trigonal BaAlAs2O8 [P-3m1] (at the lattice parameters of BaAlP2O8) was studied in MACE-MPA-0 (machine-learned potential), where its frequency of the lowest Γ-point optical mode (negative values denote imaginary frequencies) equals -188.2 cm-1.

wurtzite CdSe [P63mc] was studied in PBEsol, where its frequency of the lowest Γ-point optical mode (negative values denote imaginary frequencies) equals 32.98 cm-1.

cubic ZrPt3B [Pm-3m] was studied in MACE-MPA-0 (machine-learned potential), where its frequency of the lowest Γ-point optical mode (negative values denote imaginary frequencies) equals -88.16 cm-1.

hexagonal Ta2P3 [P-6m2] was studied in PBEsol, where its frequency of the lowest Γ-point optical mode (negative values denote imaginary frequencies) equals 108.0 cm-1.